Q: What does HSE06 give for the (110) face of potassium nickel oxide (K2NiO2) (#139) (8.3 Å thick layer)?
A: The net magnetization is 0.40 μB per atom.